At the r²SCAN+rVV10//rev-vdW-DF2 level, the reaction Ni(tmeda)Cl2* → Ni(tmeda)Cl* + Cl* on Al/Ni-terminated NiAl(110) precovered with 7.3 CH3 per nm² (1.64 nm² cell, tmeda: tetramethylethylenediamine) (remark: the same calculation in rev-vdW-DF2 missed its lab check on clean surfaces' barriers; only an estimate, as no saddle converged; may be bound too weakly, as this method favours another spin) shows an activation energy (Ea) relative to the adsorbed reactant state of 0.73 eV. At the DFT-HSE06 level, a nearest-neighbor Ga_Si–As_Si pair in 4H-CSi (No. 186) (lowest-energy structure taken separately for each charge) (remark: not checked against measurements) shows a lowest principal elastic dipole moment at charge 0 (positive sign: defect expands the lattice) of 8.8 eV, a second-largest principal component of the elastic dipole tensor for charge state 0 (positive if the defect expands the lattice) of 9.0 eV and a highest principal component of the elastic dipole tensor, P_max (charge state 0, positive for expansion of the host) of 9.1 eV. According to binary-encounter-Bethe (BEB) theory on G0W0 levels//ωB97X-D3(BJ), gaseous ZnEt(OtBu) (name: (tert-butoxo)(ethyl)zinc) (remark: not checked against measurements) has a total cross section for ionization by electron impact at 10 eV of 0.105 Å², a total cross section for ionization by electron impact at 12 eV of 0.685 Å², a total cross section for ionization by electron impact at 15 eV of 2.73 Å², a total cross section for ionization by electron impact at 20 eV of 7.46 Å², a total cross section for ionization by electron impact at 30 eV of 14.5 Å² and a total cross section for ionization by electron impact at 50 eV of 20.5 Å². According to DFT-r2SCAN, diffusion of the interstitial F along the (101)[010] symmetric tilt grain boundary in θ-CuAl2 (remark: not checked against measurements; a lower structure of the clean boundary exists) has an activation energy for migration along [010] of 1.68 eV, an activation energy for migration along [-101] of 1.68 eV, a minimum migration barrier over directions, relative to the bulk value of 1.43 eV and a migration barrier in the easiest direction minus the bulk's, plus the segregation energy of 0.78 eV. At the DFT-r2SCAN level, N on O's site in amorphous Ga-Zn oxide (Ga:Zn = 1:1) (mean over sites) (remark: a learned potential made the glass; not checked against measurements, and a related check on crystals missed) shows an O vacancy filling energy relative to ½N2 (q = 0 empty, q = -1 filled, EF at the CBM, negative if exothermic) of -0.30 eV and an O vacancy filling energy relative to ½N2 (q = +2 empty, q = -1 filled, EF at the CBM, negative if exothermic) of -1.03 eV. According to r²SCAN-D4/SMD//B3LYP-D4, the reaction Si(SiH3)F2-SiH3 + H2O (Si-Si cleavage, aqueous, Si cluster model) (extra explicit H2O: 6, medium: pure water, mechanism: associative) (remark: this method missed its lab check) has a Gibbs free energy of the reactant complex relative to the separated reactants at 25 °C of 21.7 kJ/mol, a Gibbs free energy of the first transition state (Si-O bond formation and H transfer) relative to the separated reactants at 25 °C of 30.2 kJ/mol, a Gibbs free energy of the first intermediate (adduct) relative to the separated reactants at 25 °C of 9.0 kJ/mol, a ΔG‡ of TS2 (Si–Si scission, 25 °C) measured from the separated reactants of 59.8 kJ/mol, a relative free energy of the bond-cleaved second intermediate bearing a new group on its center (25 °C, sum of isolated reactants set to zero) of 49.9 kJ/mol and a Gibbs free energy of the product complex relative to the separated reactants at 25 °C of -96.4 kJ/mol. According to rev-vdW-DF2, a bilayer of SnSSe (S-Sn-Se from the bottom) on SnSSe (Se-Sn-S from the bottom) in AcB CaB stacking (sites lettered from the bottom, anions in capitals) (remark: not checked against measurements; sensitive to the choice of valence shells) has a vertical separation between the closest atomic planes of neighboring layers of 2.852 Å. According to DFT-HSE06, oxygen interstitial (O_i) in amorphous Ga-Zn oxide with Ga:Zn = 1:2 (remark: a learned potential made the glass; not checked against measurements, and a related check on crystals missed) has a site-to-site variation (standard deviation) of the 0/-2 defect level of 0.19 eV and a σ[ε(0/-2) − EV] over sites of 0.21 eV. At the DFT-HSE06 level, La on Zr's site next to W on Hf's site in HfZrO4 (Pc) (polar orthorhombic phase, Hf and Zr in alternate (001) planes, charge 0, spin 1/2, about C1 symmetry, nucleus: Zr with 7 O at 2.03 to 2.26 Å, 3.48 Å from the atom with the most spin) (remark: hardly checked against measurements for such a metal; the isotropic part lacks core polarization) shows an anisotropic component (A∥ − A_iso)/2 of the ⁹¹Zr hyperfine tensor of -0.43 MHz. At the harmonic transition-state theory on r²SCAN+rVV10//rev-vdW-DF2 level, the reaction Al(CH3)Cl* → AlCl* + CH3* on Al-terminated D023-ZrAl3(110) (remark: the same calculation in rev-vdW-DF2 missed its lab check on barriers) shows a log10(kf/s⁻¹) at 200 °C of 8.1, a log10(kf/s⁻¹) at 300 °C of 8.8, a log10(kf/s⁻¹) at 400 °C of 9.3 and a common logarithm of the rate constant of the back reaction in s⁻¹ per site, at 300 °C and unit coverages of 11.9. At the DFT-r2SCAN level, C_i in Si3Ti5 (No. 193) (CH4 and H2 partial pressures of 1 bar each, compound formation neglected) (remark: not checked against measurements; beyond the dilute limit, so only a formal value) shows a log₁₀ solubility of C (C/host atomic ratio) at 100 °C of 18.9, a log₁₀ solubility of C (C/host atomic ratio) at 400 °C of 12.5 and a log₁₀ solubility of C (C/host atomic ratio) at 800 °C of 9.7. At the DFT-r2SCAN level, Li_Ga in wurtzite GaN (No. 186) (charge -2, C3v symmetry, local vibrational mode: the highest of 7, mostly of atoms other than the defect's Li, 2-fold degenerate) (remark: may lie within the host's longitudinal optical band) shows a fractional contribution to the mode's kinetic energy from the largest contributor of 3 nitrogen atoms 2.02 Å from the defect's lithium of 0.21, a KE(N)/KE(mode) for N at 2.02 Å from defect Li (2nd highest ratio of 3 such atoms) of 0.18, a mode kinetic energy fraction on N at 2.02 Å from the defect Li atom (3rd highest value among 3 such neighbors) of 0.17 and a mode kinetic energy fraction on N at 2.03 Å from the defect's Li of 0.14. At the r²SCAN + transition-state theory with a kT/h prefactor level, Si dangling bond back-bonded to two Si and one O near the HfSiO4/Si(001) interface (0.6 Å into the Si from interface 2, the lower (001) face of Si against HfSiO4, total charge 0, reaction: Si-H + HF → Si-F + H2) (remark: one path at one site in one model; an end point may not be fully relaxed; more than one step, with one saddle converged; HSE06 and r2SCAN have different tops; not checked against measurements) shows a log10 of the forward rate constant (s⁻¹) from the ZPE-corrected barrier at 125 °C of -3.4, a log10 of the forward rate constant (s⁻¹) from the ZPE-corrected barrier at 400 °C of 3.5, a log10 k_−1 (k_−1 in s⁻¹, reverse step, ZPE-corrected) at 125 °C of -15.0 and a log10 k_−1 (k_−1 in s⁻¹, reverse step, ZPE-corrected) at 400 °C of -3.4. At the r²SCAN+rVV10 level, Y-doped m-HfO2 (P21/c), 12.5 cat% Y, with 3.12% compensating O vacancies (epitaxial constraint: polar phase (001), biaxial strain -2%, orientation of lowest energy for this phase, 1 SQS, Hf28Y4O62) shows an ECN(Y) of 6.6, an average bond distance of Y to its bonded neighbors of 2.257 Å, an ECN(Hf) of 6.4, an average bond distance of Hf to its bonded neighbors of 2.101 Å, an ECN(O) of 3.3 and an average bond distance of O to its bonded neighbors of 2.113 Å. At the r²SCAN+rVV10 level, the etch step SF4(g) → F (on 2 Zn) + SF3 (on 1 O) (SF4 breaking its S-F bond) on pristine wurtzite ZnO(10-10) (1.34 nm² surface cell) (remark: the saddle covers only a later part of the step; charges from the smooth valence density) shows a Bader charge of the reacting Zn atom at the transition state of 1.26 e, a Bader charge of the reacting O atom at the transition state of -1.16 e, a Bader charge of the reacting S atom at the transition state of 2.36 e and a Bader charge of the reacting F atom at the transition state of -0.71 e. At the DFT-HSE06 level, Au_Ge in zinc blende GeSi (No. 216) (ordered structure, +1 charge state) (remark: rough, as its electronic state depends on the k-points) shows an interatomic separation r(Au-Si) for the 4 Si atoms closest to Au of 2.43 Å. At the r²SCAN+rVV10//rev-vdW-DF2 level, Mo(CH2CHCHCH2)(CH2CHCCH2)(ads) → Mo(CH2CHCHCH2)(ads) + CH2CHCCH2(ads) on O-covered Mo(110), initial O coverage 8.0 atoms nm⁻² (surface cell area 1.12 nm²) (remark: this method puts whole depositions too far uphill; the layer rearranges into a higher form than its reference, and a lower one may exist) shows an energy change of the surface reaction, each species adsorbed on its own of 0.06 eV. According to r²SCAN on r²SCAN+rVV10 geometries, an S atom (bonded to 2 O, and to O of the surface) of intact adsorbed SO2 on amorphous HfO2 with 6.7 OH per nm² (coverage 0.84 per nm²) (remark: one small patch, and a learned potential made the glass) has an initial-state Bader charge of S (no core hole) of 2.45 e, a Bader charge on S in the core-hole state, including the charge of the hole of 1.98 e and a Bader electron gain ΔN of the adsorbate in response to core ionization (overestimates the transferred charge) of 0.58. According to DFT-r2SCAN, Sn_i in N3Ta4 (No. 139) (vacancy-ordered rock-salt structure) (remark: not checked against measurements; the ideal crystal is unstable in this method) has a heat of solution of Sn from bulk tin of 8.70 eV. According to r²SCAN on HSE06 geometries, a nearest-neighbor Hf_Al–F_O pair in θ-Al2O3 (No. 12) (charge -1, spin 1/2, on the O site with 3 Al at a mean 1.83 Å and the Al site with 6 O at a mean 1.93 Å, about C1 symmetry, nucleus: O with 3 Al at 1.76 to 1.81 Å, 3.26 Å from the atom with the most spin) (remark: in a test radical the isotropic part was over 25% off the all-electron value) has an isotropic hyperfine parameter a for ¹⁷O of -47.9 MHz and an anisotropic part b of the ¹⁷O hyperfine interaction (A∥ = a_iso + 2b) of -7.23 MHz. According to HSE06+D3(BJ)//r²SCAN+rVV10, a single gallium adatom supported on monolayer PtSe2 in the 1T phase (remark: the same calculation in r2SCAN+rVV10 missed its lab check on metal adatoms; D3's coefficients switch near this geometry; may depend on the cell and k-mesh) has a ΔE_ads from the free atom (negative = exothermic) of -1.791 eV. According to ωB97M-V/C-PCM//B3LYP-D4, the aqueous cleavage of the Si-As bond of SiF3-AsH2 (a cluster model of arsenic-doped silicon) by F⁻ (with 3 extra explicit water molecules and 1 M etchant, via an associative route) (remark: this method missed its lab check) has a Gibbs free energy of the first intermediate (adduct) relative to the separated reactants at 25 °C of -28.3 kJ/mol, a Gibbs energy at 25 °C of the second transition state, where the silicon–oxygen bond forms, referenced to infinitely separated reactants of -12.0 kJ/mol, a Gibbs free energy of the second intermediate (adduct) relative to the separated reactants at 25 °C of -21.6 kJ/mol, a Gibbs free energy at 25 °C of the 3rd activated complex (Si-As bond scission plus 2 hydrogen transfers) minus that of the isolated reactants of 13.3 kJ/mol and a Gibbs free energy of the product complex relative to the separated reactants at 25 °C of -111.3 kJ/mol. According to ωB97X-D3(BJ), the product complex of the gas-phase ligand exchange BCl2CH2CH3 + Zn(C2H5)2 → BCl(CH2CH3)2 + Zn(C2H5)Cl (singlet) has a B–Cl distance (bond broken in the reaction) of 2.01 Å, a MBO of the B–Cl bond that breaks in the reaction of 0.68, a Zn–C distance (bond broken in the reaction) of 3.42 Å, a MBO of the Zn–C bond that breaks in the reaction of 0.00, a r(B–C) for the bond made in the reaction of 1.59 Å and a MBO of the B–C bond that forms in the reaction of 1.16. At the r²SCAN ΔSCF on r²SCAN+rVV10 geometries level, a Si atom (bonded to 2 H, and to N of the surface) of intact adsorbed SiH2 on clean TiN(100) (areal coverage of 0.86 per square nanometer) (remark: not checked against measurements) shows a shift in Si 2p3/2 core ionisation energy (binding energy plus adsorbate-free surface work function) relative to silicon attached to 2 H in SiH2 gas of -5.06 eV, an initial-state Si 2p3/2 binding energy shift (vs. Si bound to 2 H in gaseous SiH2, work function of the adsorbate-free surface added) of -1.18 eV and a final-state (FS) term of the Si 2p3/2 CLS (ref. Si bound to 2 H in SiH2 gas, adsorbate-free surface WF added) of -3.88 eV. According to vdW-DF2, H2 adsorbate on the clean (100) surface of copper (0.99 intact molecules per nm²) (remark: the same calculation in r2SCAN+rVV10 missed its lab check) has an adsorption energy, defined as E(adsorbate/surface) − E(surface) − E(free adsorbate) of -0.05 eV. At the LAK ΔSCF on r²SCAN geometries level, a Ga atom (neighbours O at 1.81, 1.82 and 1.89 Å; H at 1.65 Å; nearest metal In at 3.30 Å; 1.65 Å from the defect) at an O vacancy holding two H (charge 0; as two H on metals; the missing O was bonded to 2 In and 1 Ga; nearest metals Ga at 1.9 Å, In at 2.0 Å, In at 2.1 Å, In at 3.4 Å and In at 3.8 Å) in amorphous In-Ga mixed oxide with a molar In-to-Ga ratio of 2:1 (remark: not checked against measurements; a learned potential made the glass; the structure isn't a minimum in HSE06; includes a lasting rearrangement of the glass) shows a Ga 2p core-level binding energy shift relative to the Ga average in the defect-free film of -0.23 eV. At the HSE06 on r²SCAN geometries level, an H atom (neighbours In at 1.91 Å (which has 3 O), Zn at 1.99 Å (4 O), Zn at 2.07 Å (4 O); nearest O at 2.47 and 2.48 Å) at an O vacancy with one H 3.6 Å away (charge 0; as H on metal; the missing O was bonded to 3 In; the metals nearest to the vacant site are In at 2.0 Å, In at 2.0 Å, In at 2.7 Å, In at 3.4 Å and In at 3.5 Å) in amorphous In-Zn mixed oxide with a molar In-to-Zn ratio of 2:1 (remark: not checked against measurements; a learned potential made the glass; it may ionize in a larger cell; this form is never the stable one in HSE06) shows a ¹H a_iso of 44.3 MHz, a smallest-magnitude principal value of the ¹H hyperfine tensor of 42.9 MHz, a ¹H HFCC (intermediate-magnitude principal component) of 43.3 MHz and a principal hyperfine parameter Aii of ¹H (largest in magnitude) of 46.6 MHz. At the r²SCAN+rVV10 level, the etch step (*O)2Si(OH)2 + H2O(g) → (*O)Si(OH)3 + *OH (H2O breaking the Si-O back bond, with a neighbouring group of the surface as the proton's relay; once the site has reacted with 1 H2O) on α-cristobalite SiO2(101) with 4.9 NH2 per nm² (1.63 nm² cell) (remark: the surface is metastable, as it has a lower form) shows a d(Si–O) of the new bond in the product of 1.62 Å, a d(N–H) of the new bond in the product of 1.01 Å and a d(O–H) of the new bond in the product of 0.98 Å. At the ωB97M-V/C-PCM//B3LYP-D4 level, the aqueous cleavage of the Ta-O bond of TaO(OH)2-OTaO(OH)2 (a cluster model of Ta2O5) by HF (no further explicit waters, etchant at 1 mol/L, a path on which the metal first binds the new group) (remark: this method missed its lab check; includes the metal's uptake of water; the metal may hold too few waters; forms with a further bridge, which can be much lower, were left out) shows a Gibbs free energy of the reactant complex relative to the separated reactants at 25 °C of -5.7 kJ/mol, a Gibbs free energy of the first transition state (Ta-F bond formation and H transfer) relative to the separated reactants at 25 °C of -5.9 kJ/mol, a ΔG of the intermediate vs. separated reactants (bond intact, new ligand other than H2O on the metal, 25 °C) of -78.8 kJ/mol, a Gibbs free energy of TS2 (Ta–O bond cleavage) relative to the separated reactants at 25 °C of 8.3 kJ/mol and a Gibbs free energy of the product complex relative to the separated reactants at 25 °C of -12.1 kJ/mol. According to DFT-HSE06, a nearest-neighbor N_O–Al_In pair in bixbyite In2O3 (charge 0, spin 1/2, on the In site with 6 O at a mean 2.18 Å, about C1 symmetry, nucleus: In with 5 O at 2.14 to 2.29 Å and 1 N at 2.22 Å, 2.22 Å from the atom with the most spin) has an indium-115 quadrupole coupling constant eQV_zz/h of 105 MHz, a η of 0.74, an atomic spin population (Voronoi partitioning) of -0.005 electrons, a s-projected spin magnetization within the atom's PAW sphere of -0.007 electrons, a spin-up minus spin-down p occupation in the atom's PAW sphere of -0.005 electrons and a d-orbital spin population in the atom's PAW sphere of 0.002 electrons. At the DD-PBE0 level, a single H₂O (molecular or dissociated into 2 OH) in a-InGaO (In:Ga = 3:1) (at a site beside a void where it rests at charge 0 as two hydroxyls, with O bonded to In at 2.06 Å, In at 2.16 Å, and O bonded to In at 2.17 Å, In at 2.21 Å) (remark: a learned potential made the glass; not checked against measurements, and a related check on crystals missed; one site in one model; includes a lasting rearrangement of the glass) shows an energy difference ΔE (two hydroxyls minus intact molecule) of -0.58 eV. At the optB88-vdW//rev-vdW-DF2 level, adsorbed SiH3 on the Si-terminated (111) surface of C54-phase TiSi2 at a C6H6 precoverage of 1.7 nm⁻² (surface cell area 1.82 nm²) (remark: the same calculation in rev-vdW-DF2 missed its lab check on clean surfaces) shows a formation energy ΔEf with respect to gaseous SiH4 and H2 of -0.42 eV.